Calculated properties

| crystal | symmetry | system | theory | result | observed |
|---|---|---|---|---|---|
| Ag2ZnPtS4 | P1 | - | r2SCAN+rVV10 | theoretical density 6.50 g/cm^3; energy relative to competing phases 48 meV per atom; energy of cohesion 3.71 eV per atom; total density of states (TDOS) at E_F 0.06 per eV per atom | - |
| Sr2SbF | R-3m | - | r2SCAN | theoretical density 4.55 g/cm^3; energy relative to competing phases 364 meV per atom; energy of cohesion 3.78 eV per atom | - |
| Zr3Se5 | P-1 | - | r2SCAN+rVV10 | theoretical density 5.76 g/cm^3; energy relative to competing phases -7 meV per atom; energy of cohesion 5.53 eV per atom; total density of states (TDOS) at E_F 0.34 per eV per atom | - |
| BaSi(PO4)2 | C2/m | - | r2SCAN+rVV10 | theoretical density 4.00 g/cm^3; energy relative to competing phases -31 meV per atom; energy of cohesion 5.96 eV per atom | - |
| CsFeO2 | P21 | - | r2SCAN | theoretical density 4.56 g/cm^3; energy relative to competing phases 67 meV per atom; energy of cohesion 4.48 eV per atom | - |
| Pt3Ag3C4 | P-3 | spin-unpolarized | r2SCAN | theoretical density 13.14 g/cm^3; energy of cohesion 5.46 eV per atom; total density of states (TDOS) at E_F 0.269 per eV per atom | - |
| BaTaAg | Cmmm | - | r2SCAN | theoretical density 7.61 g/cm^3; energy relative to competing phases 80 meV per atom; energy of cohesion 4.39 eV per atom; total density of states (TDOS) at E_F 0.87 per eV per atom | - |
| ZnSnO | Pm | - | r2SCAN+rVV10 | theoretical density 5.54 g/cm^3; energy relative to competing phases 171 meV per atom; energy of cohesion 3.60 eV per atom | - |
| Sn(SeO3)2 | P-3 | - | r2SCAN+U+rVV10 | theoretical density 4.77 g/cm^3 | Sn(SeO3)2 (α, cubic, Pa-3): density 4.534 g/cm³ (single crystal, calculated from X-ray cell) |
| Ca11Sb10 | I4/mmm | no spin | r2SCAN+rVV10 | theoretical density 4.47 g/cm^3; energy of cohesion 3.62 eV per atom; total density of states (TDOS) at E_F 0.247 per eV per atom | - |
| NiOsO4 | I4_1md | - | r2SCAN+U | theoretical density 8.30 g/cm^3; energy relative to competing phases 20 meV per atom; total density of states (TDOS) at E_F 0.19 per eV per atom | - |
| LiMn3N | Pm-3m | - | r2SCAN | theoretical density 4.93 g/cm^3; energy relative to competing phases 92 meV per atom; energy of cohesion 3.48 eV per atom; total density of states (TDOS) at E_F 0.47 per eV per atom | - |
| LiHgPb2 | Cmmm | - | r2SCAN | theoretical density 10.44 g/cm^3; energy relative to competing phases 7 meV per atom; energy of cohesion 2.10 eV per atom; total density of states (TDOS) at E_F 0.32 per eV per atom | - |
| tetragonal aluminium sulfide | - | - | r2SCAN | theoretical density 2.68 g/cm^3; energy relative to competing phases -67 meV per atom; energy of cohesion 4.45 eV per atom | Al2S3 (P61): cohesive energy 4.59 eV per atom (heats of formation); Al2S3 (wurtzite, P63mc): density 2.55 g/cm³ |
| BiNi2TiO6 | Pnma | - | r2SCAN+U+rVV10 | theoretical density 7.09 g/cm^3; energy relative to competing phases 56 meV per atom | - |
| PtAu2O5 | P2_1/m | - | r2SCAN+rVV10 | theoretical density 9.29 g/cm^3; energy relative to competing phases 84 meV per atom; energy of cohesion 3.78 eV per atom; total density of states (TDOS) at E_F 0.17 per eV per atom | - |
| ZnRu2O5 | Imm2 | - | r2SCAN | theoretical density 6.75 g/cm^3; energy relative to competing phases 130 meV per atom; energy of cohesion 4.71 eV per atom; total density of states (TDOS) at E_F 0.38 per eV per atom | - |
| Sb2As2Se3 | R-3m | - | optB86b-vdW | theoretical density 5.92 g/cm^3; energy relative to competing phases 30 meV per atom; total density of states (TDOS) at E_F 0.06 per eV per atom | - |
| SrLaFeTaO6 | Pc | - | r2SCAN+U | theoretical density 7.14 g/cm^3; energy relative to competing phases -3 meV per atom | - |
| GeSiN2S | C2 | - | r2SCAN+rVV10 | theoretical density 3.66 g/cm^3; energy relative to competing phases 64 meV per atom | - |
| orthorhombic niobyl phosphate | - | - | r2SCAN | theoretical density 3.31 g/cm^3; energy relative to competing phases -37 meV per atom; energy of cohesion 6.12 eV per atom | - |
| CoMoF7 | P-1 | - | r2SCAN+U+rVV10 | theoretical density 3.76 g/cm^3; energy relative to competing phases 55 meV per atom | - |
| YFe5 | I4mm | - | r2SCAN | theoretical density 6.92 g/cm^3; energy relative to competing phases 84 meV per atom; energy of cohesion 4.50 eV per atom; total density of states (TDOS) at E_F 0.63 per eV per atom | - |
| RbBaNiIrO6 | R-3m | - | r2SCAN+U | theoretical density 6.84 g/cm^3; energy relative to competing phases 20 meV per atom | - |
| GeSb4Se4 | P-3m1 | - | r2SCAN+rVV10 | theoretical density 5.85 g/cm^3; energy relative to competing phases 37 meV per atom; energy of cohesion 3.07 eV per atom; total density of states (TDOS) at E_F 0.01 per eV per atom | - |
| BaZrO2 | Pma2 | - | r2SCAN | theoretical density 5.58 g/cm^3; energy relative to competing phases 98 meV per atom; energy of cohesion 6.25 eV per atom; total density of states (TDOS) at E_F 0.27 per eV per atom | - |
| FeScTaO5 | P4/nmm | - | r2SCAN+U | theoretical density 4.70 g/cm^3; energy relative to competing phases 274 meV per atom | - |
| Mg6TcO8 | Fm-3m | - | r2SCAN | theoretical density 4.06 g/cm^3; energy relative to competing phases 28 meV per atom; energy of cohesion 5.30 eV per atom | - |
| Mn2Ti3N3 | I4/mmm | - | r2SCAN | theoretical density 5.87 g/cm^3; energy of cohesion 5.76 eV per atom; total density of states (TDOS) at E_F 0.466 per eV per atom | - |
| Zr3NbRu4B8 | Pm | - | r2SCAN | theoretical density 7.89 g/cm^3; energy relative to competing phases 47 meV per atom; energy of cohesion 6.87 eV per atom; total density of states (TDOS) at E_F 0.25 per eV per atom | - |
| MgAl2ZrN4 | Pc | - | r2SCAN | theoretical density 3.88 g/cm^3; energy relative to competing phases 102 meV per atom; energy of cohesion 5.74 eV per atom | - |
| RuNbO5 | P-1 | - | r2SCAN+rVV10 | theoretical density 5.83 g/cm^3; energy relative to competing phases 32 meV per atom; energy of cohesion 5.93 eV per atom | - |